O-site N near the a-Al2O3/a-InGa3Zn2O8 interface (1.1 Å into the amorphous InGa3Zn2O8 from interface 1, at a site bonded to 2 Ga + 1 In) was studied in hybrid DFT (HSE06) (remark: one site in one model; the glass itself may hold the carrier; includes a wider rearrangement of the stack; not converged with the cell's size; this method missed its lab check), where its Fermi level above the amorphous InGa3Zn2O8 VBM at which charge states +3 and +2 have equal formation energy equals 1.99 eV, its (+3/+2) charge transition level below the CBM of amorphous InGa3Zn2O8 equals 0.88 eV, its Fermi level above the amorphous Al2O3 VBM at which charge states +3 and +2 have equal formation energy equals 1.73 eV, its (+3/+2) charge transition level below the CBM of amorphous Al2O3 equals 3.71 eV, its Fermi level above the amorphous InGa3Zn2O8 VBM at which charge states +2 and -1 have equal formation energy equals 2.15 eV and its (+2/-1) charge transition level below the CBM of amorphous InGa3Zn2O8 equals 0.71 eV.